Computed values

free-standing (110) slab of monoclinic (P21/c) ZrO₂ with 3 cation layers, before adsorption by r2SCAN+rVV10 (remark: this method missed its lab check) → change from the bulk in the spacing between cation layers 1 and 2 (counted from the face with the higher vacuum level) -4.0 %, change from the bulk in the spacing between cation layers 2 and 3 (counted from the face with the higher vacuum level) -5.6 %
free-standing (100) slab of monoclinic (P21/c) HfO₂ with 12 cation layers, before adsorption by r2SCAN+rVV10 (remark: this method missed its lab check) → change from the bulk in the spacing between cation layers 1 and 2 (counted from the surface, mean of both faces) -2.2 %, change from the bulk in the spacing between cation layers 2 and 3 (counted from the surface, mean of both faces) 0.2 %, change from the bulk in the spacing between cation layers 3 and 4 (counted from the surface, mean of both faces) -0.1 %, change from the bulk in the spacing between cation layers 4 and 5 (counted from the surface, mean of both faces) 0.0 %, change from the bulk in the spacing between cation layers 5 and 6 (counted from the surface, mean of both faces) 0.0 %, change from the bulk in the spacing between cation layers 6 and 7 (counted from the surface, mean of both faces) 0.0 %
vacuum-separated Hf₀.₅Zr₀.₅O₂ (101) slab containing 8 cation planes and constructed from the non-centrosymmetric orthorhombic structure (space group Pca2_1), c as the polar axis, Hf and Zr alternating plane by plane, 37 Å² slab cell with 2 × (F replacing O on its negative face plus F⁻ added on its positive face) by r2SCAN+rVV10 (remark: not checked against measurements; it may have no barrier to the lower form; only metastable) → change from the bulk in the spacing between cation layers 1 and 2 (counted from the polarization's positive face) -6.8 %, change from the bulk in the spacing between cation layers 2 and 3 (counted from the polarization's positive face) 2.6 %, change from the bulk in the spacing between cation layers 3 and 4 (counted from the polarization's positive face) -4.2 %, change from the bulk in the spacing between cation layers 4 and 5 (counted from the polarization's positive face) -2.5 %, change from the bulk in the spacing between cation layers 5 and 6 (counted from the polarization's positive face) 0.1 %, change from the bulk in the spacing between cation layers 6 and 7 (counted from the polarization's positive face) 10.3 %